DFT results

Calculations on orthorhombic Co3 Mo4 Ru1 W2 (space group Amm2, no. 38) with DFT-PBEsol (remark: doubtful: the cell and its end members may not have kept one structure) yield an enthalpy of mixing ΔH_mix from the I4mm end members WMo₂Co₂ and WMo₂Ru₂ of -1.885 meV per atom.